At the LAK on r²SCAN geometries level, InGaZnO4 (R3m) with Re on 11.1% of the In sites (1.4×10²¹ cm⁻³) (crystal with Ga and Zn in separate layers, periodic array of neutral dopants, at the undoped r2SCAN lattice, no spin-orbit coupling) (remark: the same calculation in HSE06 missed its lab check) shows a Moss–Burstein shift from rigid-band filling of the pure host to the same electron concentration of 1.323 eV, an electron effective mass from the plasma frequency (undoped host, rigid bands, same n) of 0.466 m_e and an unscreened plasma frequency ħω_p (rigid-band model of the undoped host, same electron density) of 2.01 eV.
According to r2SCAN, MgZnO$_2$ (Pmc21) with 3.12% of the O sites occupied by F (1.3×10²¹ cm⁻³) (ordered alloy, periodic array of neutral dopants, site beside 2 Mg and 2 Zn, at the undoped r2SCAN lattice, site symmetry m, no spin-orbit coupling) (remark: the same calculation in HSE06 missed its lab check; another form is close in energy, and other methods may prefer it) has a Moss–Burstein shift from rigid-band filling of the pure host to the same electron concentration of 1.109 eV, an electron effective mass from the plasma frequency (undoped host, rigid bands, same n) of 0.506 m_e and an unscreened plasma frequency ħω_p (rigid-band model of the undoped host, same electron density) of 1.90 eV.
At the r2SCAN level, crystalline InGaZnO$_4$ (R3m) containing 4.9×10²⁰ cm⁻³ of substitutional F on 1% of the O positions (crystal with Ga and Zn in separate layers, periodic array of neutral dopants, site beside 1 Ga and 3 Zn, at the undoped r2SCAN lattice, site symmetry 3m, no spin-orbit coupling) (remark: the same calculation in HSE06 missed its lab check; another form is close in energy, and other methods may prefer it) shows a Moss–Burstein shift from rigid-band filling of the pure host to the same electron concentration of 0.794 eV, an electron effective mass from the plasma frequency (undoped host, rigid bands, same n) of 0.354 m_e and an unscreened plasma frequency ħω_p (rigid-band model of the undoped host, same electron density) of 1.38 eV.
According to LAK on r²SCAN geometries, rutile GeO$_2$:Ta (P42/mnm) with Ta_Ge on 2.08% of Ge sites, 7.5×10²⁰ cm⁻³ (periodic array of neutral dopants, at the undoped r2SCAN lattice, no spin-orbit coupling) (remark: the same calculation in HSE06 missed its lab check; dopant states pin the Fermi level, so the carrier count is an estimate) has a Moss–Burstein shift from rigid-band filling of the pure host to the same electron concentration of 0.143 eV, an electron effective mass from the plasma frequency (undoped host, rigid bands, same n) of 0.290 m_e and an unscreened plasma frequency ħω_p (rigid-band model of the undoped host, same electron density) of 0.377 eV.
According to LAK on r²SCAN geometries, Te-site-doped ZnTe (F-43m) with 5.6×10²⁰ Br atoms per cm³ (3.12% of that sublattice) (periodic array of neutral dopants, at the undoped r2SCAN+rVV10 lattice, no spin-orbit coupling) (remark: the same calculation in HSE06 missed its lab check; the sampled k-points may miss some valleys) has a shift of the absorption edge to higher energy in the dopant-free host with the same number of extra electrons in jellium of 0.523 eV, an optical mass of the pristine host at the same free-electron density with compensating jellium of 0.254 m_e and an unscreened ħω_p (undoped host, same electron count, jellium background) of 1.74 eV.
According to r2SCAN, Ga-site-doped GaSb (F-43m) with 2.7×10²⁰ Si atoms per cm³ (1.56% of that sublattice) (periodic array of neutral dopants, at the undoped r2SCAN+rVV10 lattice, no spin-orbit coupling) (remark: the same calculation in HSE06 missed its lab check; the sampled k-points may miss some valleys) has a shift of the absorption edge to higher energy in the dopant-free host with the same number of extra electrons in jellium of 0.454 eV, an optical mass of the pristine host at the same free-electron density with compensating jellium of 0.152 m_e and an unscreened ħω_p (undoped host, same electron count, jellium background) of 1.58 eV.
At the TASK on r²SCAN geometries level, In-site-doped InAs (F-43m) with 5.6×10²⁰ Hf atoms per cm³ (3.12% of that sublattice) (periodic array of neutral dopants, at the undoped r2SCAN+rVV10 lattice, no spin-orbit coupling) (remark: the same calculation in HSE06 missed its lab check; dopant states pin the Fermi level, so the carrier count is an estimate) shows a Moss–Burstein shift from rigid-band filling of the pure host to the same electron concentration of 0.981 eV, an electron effective mass from the plasma frequency (undoped host, rigid bands, same n) of 0.198 m_e and an unscreened plasma frequency ħω_p (rigid-band model of the undoped host, same electron density) of 1.00 eV.
According to LAK on r²SCAN geometries, GaSb (F-43m) with Se on 6.25% of the Sb sites (1.1×10²¹ cm⁻³) (periodic array of neutral dopants, at the undoped r2SCAN+rVV10 lattice, no spin-orbit coupling) (remark: the same calculation in HSE06 missed its lab check) has a Moss–Burstein shift from rigid-band filling of the pure host to the same electron concentration of 0.619 eV, an electron effective mass from the plasma frequency (undoped host, rigid bands, same n) of 0.212 m_e and an unscreened plasma frequency ħω_p (rigid-band model of the undoped host, same electron density) of 2.68 eV.
According to LAK on r²SCAN geometries, InN (space group P63mc) with 1.39% Si occupancy of the In sites (4.5×10²⁰ Si atoms per cm³) (periodic array of neutral dopants, at the undoped r2SCAN lattice, no spin-orbit coupling) (remark: the same calculation in HSE06 missed its lab check) has a Moss–Burstein shift from rigid-band filling of the pure host to the same electron concentration of 1.280 eV, an electron effective mass from the plasma frequency (undoped host, rigid bands, same n) of 0.325 m_e and an unscreened plasma frequency ħω_p (rigid-band model of the undoped host, same electron density) of 1.37 eV.
At the LAK on r²SCAN geometries level, Si-doped GaAlAs$_2$ (P-4m2, 3.12% of Ga sites substituted, 3.4×10²⁰ cm⁻³) (ordered alloy, periodic array of neutral dopants, at the undoped r2SCAN lattice, no spin-orbit coupling) (remark: the same calculation in HSE06 missed its lab check) shows a Moss–Burstein shift from rigid-band filling of the pure host to the same electron concentration of 0.184 eV, an electron effective mass from the plasma frequency (undoped host, rigid bands, same n) of 0.311 m_e and an unscreened plasma frequency ħω_p (rigid-band model of the undoped host, same electron density) of 1.23 eV.
According to r2SCAN, InGaZnO4 (R3m) with W on 6.25% of the Zn sites (7.7×10²⁰ cm⁻³) (crystal with Ga and Zn in separate layers, periodic array of neutral dopants, at the undoped r2SCAN lattice, site symmetry 3m, no spin-orbit coupling) (remark: the same calculation in HSE06 missed its lab check) has a Moss–Burstein shift from rigid-band filling of the pure host to the same electron concentration of 1.439 eV, an electron effective mass from the plasma frequency (undoped host, rigid bands, same n) of 0.498 m_e and an unscreened plasma frequency ħω_p (rigid-band model of the undoped host, same electron density) of 2.06 eV.
According to TASK on r²SCAN geometries, InN (P63mc) with S on 2.78% of the N sites (8.9×10²⁰ cm⁻³) (periodic array of neutral dopants, at the undoped r2SCAN lattice, no spin-orbit coupling) (remark: the same calculation in HSE06 missed its lab check) has a Moss–Burstein shift from rigid-band filling of the pure host to the same electron concentration of 1.693 eV, an electron effective mass from the plasma frequency (undoped host, rigid bands, same n) of 0.390 m_e and an unscreened plasma frequency ħω_p (rigid-band model of the undoped host, same electron density) of 1.77 eV.
At the LAK on r²SCAN geometries level, Al-doped MgZnO$_2$ (Pmc2₁) with 3.12% of the Mg sites replaced by Al (6.6×10²⁰ cm⁻³) (ordered alloy, periodic array of neutral dopants, at the undoped r2SCAN lattice, no spin-orbit coupling) (remark: the same calculation in HSE06 missed its lab check) shows a Moss–Burstein shift from rigid-band filling of the pure host to the same electron concentration of 0.746 eV, an electron effective mass from the plasma frequency (undoped host, rigid bands, same n) of 0.441 m_e and an unscreened plasma frequency ħω_p (rigid-band model of the undoped host, same electron density) of 1.44 eV.
At the r2SCAN level, GaAlAs2 (P-4m2) with Cd on 12.5% of the Ga sites (1.4×10²¹ cm⁻³) (ordered alloy, periodic array of neutral dopants, at the undoped r2SCAN lattice, no spin-orbit coupling) (remark: the same calculation in HSE06 missed its lab check) shows an optical band gap widening of the undoped host with the same number of holes in the rigid-band model of 0.392 eV, an optical effective mass of the undoped host at the same hole concentration in the rigid-band approximation of 0.510 m_e and an unscreened plasmon energy of the undoped host at matched hole density in the rigid-band approximation (RBA) of 1.92 eV.
According to TASK on r²SCAN geometries, cubic ZnS (F-43m) with I on 3.12% of the S sites (8.0×10²⁰ cm⁻³) (periodic array of neutral dopants, at the undoped r2SCAN lattice, no spin-orbit coupling) (remark: the same calculation in HSE06 missed its lab check) has a Moss–Burstein shift from rigid-band filling of the pure host to the same electron concentration of 0.983 eV, an electron effective mass from the plasma frequency (undoped host, rigid bands, same n) of 0.488 m_e and an unscreened plasma frequency ħω_p (rigid-band model of the undoped host, same electron density) of 1.50 eV.
According to LAK on r²SCAN geometries, Sb-site-doped GaSb (F-43m) with 5.5×10²⁰ Ge atoms per cm³ (3.12% of that sublattice) (periodic array of neutral dopants, at the undoped r2SCAN+rVV10 lattice, no spin-orbit coupling) (remark: the same calculation in HSE06 missed its lab check) has an optical band gap widening of the undoped host with the same number of holes in the rigid-band model of 0.471 eV, an optical effective mass of the undoped host at the same hole concentration in the rigid-band approximation of 0.325 m_e and an unscreened plasmon energy of the undoped host at matched hole density in the rigid-band approximation (RBA) of 1.53 eV.
According to LAK on r²SCAN geometries, Te-doped GaAlAs$_2$ (P-4m2, 1.56% of As sites substituted, 3.4×10²⁰ cm⁻³) (ordered alloy, periodic array of neutral dopants, at the undoped r2SCAN lattice, no spin-orbit coupling) (remark: the same calculation in HSE06 missed its lab check; the sampled k-points may miss some valleys) has a shift of the absorption edge to higher energy in the dopant-free host with the same number of extra electrons in jellium of 0.182 eV, an optical mass of the pristine host at the same free-electron density with compensating jellium of 0.311 m_e and an unscreened ħω_p (undoped host, same electron count, jellium background) of 1.23 eV.
At the HSE06 on r²SCAN geometries level, cubic ZnS (F-43m) with Al on 3.12% of the Zn sites (8.0×10²⁰ cm⁻³) (periodic array of neutral dopants, at the undoped r2SCAN lattice, no spin-orbit coupling) (remark: this method missed its lab check; the sampled k-points may miss some valleys) shows a shift of the absorption edge to higher energy in the dopant-free host with the same number of extra electrons in jellium of 1.065 eV, an optical mass of the pristine host at the same free-electron density with compensating jellium of 0.419 m_e and an unscreened ħω_p (undoped host, same electron count, jellium background) of 1.62 eV.
At the LAK on r²SCAN geometries level, InGaZnO4 (R3m) with Sn on 6.25% of the Zn sites (7.7×10²⁰ cm⁻³) (crystal with Ga and Zn in separate layers, periodic array of neutral dopants, at the undoped r2SCAN lattice, no spin-orbit coupling) (remark: the same calculation in HSE06 missed its lab check) shows a Moss–Burstein shift from rigid-band filling of the pure host to the same electron concentration of 1.409 eV, an electron effective mass from the plasma frequency (undoped host, rigid bands, same n) of 0.497 m_e and an unscreened plasma frequency ħω_p (rigid-band model of the undoped host, same electron density) of 2.06 eV.
At the LAK on r²SCAN geometries level, ZnTe:Al (F-43m, [Al] = 1.1×10²¹ cm⁻³, 6.25% of the Zn sublattice) (periodic array of neutral dopants, at the undoped r2SCAN+rVV10 lattice, no spin-orbit coupling) (remark: the same calculation in HSE06 missed its lab check; the sampled k-points may miss some valleys) shows a shift of the absorption edge to higher energy in the dopant-free host with the same number of extra electrons in jellium of 0.624 eV, an optical mass of the pristine host at the same free-electron density with compensating jellium of 0.290 m_e and an unscreened ħω_p (undoped host, same electron count, jellium background) of 2.30 eV.
According to r2SCAN, GaAlAs2 (P-4m2) with C on 6.25% of the As sites (1.4×10²¹ cm⁻³) (ordered alloy, periodic array of neutral dopants, at the undoped r2SCAN lattice, no spin-orbit coupling) (remark: the same calculation in HSE06 missed its lab check) has an energy upshift ΔE of the fundamental absorption edge of 0.187 eV, an optical m* for p-type carriers of 0.526 m_e and an unscreened plasma energy ħω_p of 1.89 eV.
According to TASK on r²SCAN geometries, Cd-site-doped CdTe (F-43m) with 2.3×10²⁰ Na atoms per cm³ (1.56% of that sublattice) (periodic array of neutral dopants, at the undoped r2SCAN+rVV10 lattice, no spin-orbit coupling) (remark: the same calculation in HSE06 missed its lab check) has an optical band gap widening of the undoped host with the same number of holes in the rigid-band model of 0.161 eV, an optical effective mass of the undoped host at the same hole concentration in the rigid-band approximation of 0.604 m_e and an unscreened plasmon energy of the undoped host at matched hole density in the rigid-band approximation (RBA) of 0.718 eV.
According to HSE06 on r²SCAN geometries, Ge:V (Fd-3m, [V] = 6.8×10²⁰ cm⁻³, 1.56% of Ge sites) (periodic array of neutral dopants, at the undoped r2SCAN lattice, no spin-orbit coupling, conduction band edge taken at L) (remark: this method missed its lab check) has an energy upshift ΔE of the fundamental absorption edge of 0.589 eV, an optical m* for p-type carriers of 0.354 m_e and an unscreened plasma energy ħω_p of 1.63 eV.
At the LAK on r²SCAN geometries level, heavily doped Ge (Fd-3m) with Zn substituting for 1.56% of the host atoms (6.8×10²⁰ cm⁻³) (periodic array of neutral dopants, at the undoped r2SCAN lattice, no spin-orbit coupling, conduction band edge taken at L) (remark: the same calculation in HSE06 missed its lab check; the Fermi level is uncertain) shows an energy upshift ΔE of the fundamental absorption edge of 0.710 eV.